Calculated properties

Q: What does harmonic transition-state theory on r2SCAN+rVV10//rev-vdW-DF2 give for bond scission in adsorbed C₂H₆ to give 2 CH₃* on Ru(101̄1) (remark: the same calculation in rev-vdW-DF2 missed its lab check on barriers; only an estimate, as no saddle converged)?
A: The log10 of the forward rate constant in s⁻¹ at 200 °C is -4.1, the log10 of the forward rate constant in s⁻¹ at 300 °C is -1.1, the log10 of the forward rate constant in s⁻¹ at 400 °C is 1.0, the base-10 logarithm of the per-site reverse rate constant in s⁻¹ at 300 °C and unit coverages is -9.6 and the base-10 logarithm of the reactive sticking coefficient at 300 °C is -11.6.

Task: estimate the harmonic transition-state theory on RPBE//rev-vdW-DF2 result for decomposition of surface-bound RuI₃ to RuI₂* and I* on Ru/Si-terminated CsCl-type RuSi (110).
Answer: log10 of the forward rate constant in s⁻¹ at 200 °C 11.0, log10 of the forward rate constant in s⁻¹ at 300 °C 11.3, log10 of the forward rate constant in s⁻¹ at 400 °C 11.4 and base-10 logarithm of the per-site reverse rate constant in s⁻¹ at 300 °C and unit coverages 9.5

Task: estimate the harmonic transition-state theory on RPBE//rev-vdW-DF2 result for the surface reaction MoBr₄_ads → MoBr₃_ads + Br_ads on Mo(110) with 5.3 × 10¹⁴ cm⁻² of preadsorbed I (1.12 nm² cell) (remark: the layer rearranges into a higher form than its reference, and a lower one may exist; the barrier may be too high, as the path starts above the reactants' lowest state; the barrier may be too low, as DFT didn't follow the whole path).
Answer: log10 of the forward rate constant in s⁻¹ at 200 °C 0.1, log10 of the forward rate constant in s⁻¹ at 300 °C 2.3, log10 of the forward rate constant in s⁻¹ at 400 °C 3.8 and base-10 logarithm of the per-site reverse rate constant in s⁻¹ at 300 °C and unit coverages -4.5

Q: What does harmonic transition-state theory on rev-vdW-DF2 give for the conversion of adsorbed CH₃CC and adsorbed oxygen into adsorbed CH₂CC and adsorbed OH on Ni(111) (remark: this method missed its lab check on barriers)?
A: The log10 of the forward rate constant in site⁻¹ s⁻¹ at 200 °C and unit coverages is 0.8, the log10 of the forward rate constant in site⁻¹ s⁻¹ at 300 °C and unit coverages is 2.9, the log10 of the forward rate constant in site⁻¹ s⁻¹ at 400 °C and unit coverages is 4.3 and the base-10 logarithm of the per-site reverse rate constant in s⁻¹ at 300 °C and unit coverages is 6.2.